First-principles data

* initially bare Si(100), with buckled dimers (p(2×2)), then modified (added HBr: 6.8 per nm²), recoil ejection of SiBr3(SiH) from the surface, kick along the outward normal to the group SiBr3(SiH) as a whole, which has 2 Si-Si bonds to the surface and whose Si lies 3.10 Å below the highest atom, 1.18 nm² cell at 0 K, one trajectory after a recoil of 7.341 eV: r2SCAN molecular dynamics normal kinetic energy of SiBr3(SiH) at 453.15 fs 0.13 eV, normal kinetic energy of SiBr3(SiH) at 614.63 fs 0.14 eV